Computed values

With DFT (r2SCAN), we obtain for berlinite-type GaPO4 a net spin moment of 0.00 μB/atom.
Calculations on the (001) face of CsPbPS4 (Pnma, orthorhombic) with r2SCAN+rVV10 yield a surface energy σ of 0.30 J/m².
Calculations on CsDy2Cl7 (Pnma, orthorhombic) with r2SCAN+rVV10 yield an ω_max(Γ) without LO-TO splitting of 275 1/cm, a Raman shift of the strongest line from 120 to 400 cm⁻¹ of 267 1/cm, a dS/dΩ of the strongest Raman line within 120–400 cm⁻¹ of 52.0 10⁻⁹ per cm and steradian, a peak area of the strongest Raman mode in the 120–400 cm⁻¹ region normalized to the area of the entire spectrum of 30 % and a Raman efficiency summed over all non-longitudinal modes between 120 and 400 cm⁻¹ of 155.0 10⁻⁹ per cm and steradian.
Calculations on Sr2RhO4 (I41/acd) with DFT (r2SCAN) (remark: the magnetic order is undecided) yield a net spin moment of 0.14 μB/atom.
With DFT (r2SCAN), we obtain for Y2GeP (Cmcm, orthorhombic) a net spin moment of 0.00 μB/atom.
Calculations on Ra2IrO5 (Pnma, orthorhombic) with DFT (r2SCAN) yield a ρ_calc of 9.39 g/cm³, an energy above the convex hull of competing phases of -18 meV atom⁻¹ and a cohesive energy Ec of 5.01 eV atom⁻¹.
Calculations on the (10-10) face of Ga3O3N (R-3m, rhombohedral) with DFT (r2SCAN) yield a VBM depth below vacuum of 7.01 eV.
With DFT (r2SCAN), we obtain for ZnBeTe2 (I-42d, tetragonal) (temperature: 300) a phonon thermal conductivity along the c axis at room temperature from r2SCAN Boltzmann transport calculations of 15.05 W m-1 K-1.
Calculations on Mn3Fe3Ga2 (Pmmm, orthorhombic) with Meep, on r2SCAN yield an extinction ratio of the wire grid at 248 nm of 25.9 dB and an optical transmission through the wire-grid polarizer (WGP) at 248 nm of 44 %.
Calculations on double perovskite Ba2YReO6 with DFT (r2SCAN) yield a bulk modulus K of 154 GPa.
With r2SCAN's bands fitted to HSE06's (with spin-orbit coupling), we obtain for BiAuSe (Pca2_1, orthorhombic) an E_CBM − E_VBM of the bands used (HSE06+SOC) of 0.26 eV.
Calculations on PtSeS (P3m1, trigonal) with r2SCAN+rVV10 yield a modulus of rigidity of 34 GPa and a Young's modulus of elasticity of 82 GPa.
With DFT (r2SCAN), we obtain for the (010) face of TaNb2C2 (C2/c, monoclinic) a WF of 2.89 eV.
Calculations on MgRh3H (Pm-3m, cubic) with DFT (r2SCAN) yield a net spin moment of 0.00 μB/atom.
With r2SCAN with the coupling to phonons, we obtain for Nb4N5 (I4/m, tetragonal) a linear specific heat coefficient γel (r2SCAN, incl. any SOC correction) of 13.00 mJ/(mol K²).
Calculations on Tb5Te4 (I4/m, tetragonal) with r2SCAN+rVV10 yield a ρ_calc of 7.90 g/cm³, an energy above the convex hull of competing phases of 127 meV atom⁻¹ and an electronic DOS g(EF) of 0.71 per eV per atom.
With PET-MAD, in a cluster expansion on structures that the potential relaxed and DFT didn't, we obtain for Sn7GeO16 (Immm) (pair: Ge Sn) a cluster-expansion antisite content at 1000 K based on a machine-learning force field of 87.5 % and a cluster-expansion ordering energy based on a machine-learned interatomic potential of -2 meV atom⁻¹.
Calculations on Mg3Rh4B2 (Cmmm) with DFT (r2SCAN) yield a ρ_calc of 7.33 g/cm³, an energy above the convex hull of competing phases of 187 meV atom⁻¹, a cohesive energy Ec of 4.76 eV atom⁻¹ and an electronic DOS g(EF) of 0.38 per eV per atom.
Calculations on ScHf5N3 (C2/m, monoclinic) with DFT (r2SCAN) yield a modulus of rigidity of 95 GPa and a Young's modulus of elasticity of 244 GPa.
With G₀W₀@r2SCAN, we obtain for Sr2NbO4 (I4/mmm, tetragonal) a quasiparticle band narrowing at the Fermi energy (G₀W₀ on top of r²SCAN) of 7 %, a r2SCAN+G0W0 occupied QP bandwidth of 1.44 eV and a G_0W_0(r²SCAN) QP spectral weight Z at the Fermi energy of 0.579.
Calculations on Cu2ZnSiS4 (Pmn2_1, orthorhombic) with DFT (r2SCAN) yield a modulus of rigidity of 38 GPa and a Young's modulus of elasticity of 101 GPa.
Calculations on BaSm2O4 (Pnma) with r2SCANh (remark: without LO-TO splitting) yield a top zone-centre optical mode of 575 1/cm.
Calculations on Hf3GeO8 (P-43m, cubic) with DFT (r2SCAN) yield an electronic contribution to the dielectric constant from r2SCAN of 4.58.
With r2SCAN+rVV10, we obtain for Cu2SO4 (Fddd) a bulk modulus K of 72 GPa.
Calculations on BiMnS2Cl (Pnma, orthorhombic) with DFT (r2SCAN) yield a highest magnetic moment on any atom of 4.34 Bohr magnetons, a saturation magnetisation μ_0M_s of 0.00 T and an E(lowest non-FM order) − E(FM) of -27 meV per magnetic atom.
Calculations on MgSb4Te7 (P-3m1) with r2SCAN+rVV10 yield a net spin moment of 0.00 μB/atom.
Calculations on InAlSb2 (I-42d, tetragonal) with r2SCAN+rVV10 yield a volume per atom of 31.7 A^3/atom.
With the free ion's multiplets, we obtain for KDy(CO3)2 (C2/c, monoclinic) an effective magnetic moment of the free f ion at room temperature of 10.6 Bohr magnetons.
With G₀W₀@r2SCAN, we obtain for hexagonal perovskite Ba5Ta4O15 a Nv*K* (electrons, G_0W_0) of 1.5, an electron effective mass m* from single-shot GW along the axis of smallest mass of 0.80 m_0, an assured n-type complexity factor calculated with G0W0 of 1.5 and an assured DOS mass md* for electrons from G₀W₀ of 1.58 m_0.
Calculations on Y-124 (Ba2YCu4O8) with DFT (r2SCAN) yield a modulus of rigidity of 51 GPa and a Young's modulus of elasticity of 133 GPa.
Calculations on Fe8Al (R-3, rhombohedral) with phonons alone in PBEsol, with the spins held in order, at 300 K yield a phonon contribution to the electrical resistivity at room temperature of 21.32 μΩ-cm and an electron MFP for e-ph scattering ℓe-ph(300 K) of 7.2 nm.
With r2SCAN+rVV10, we obtain for the (001) face of NaCd3 (Fm-3m, cubic) a surface energy σ of 0.59 J/m².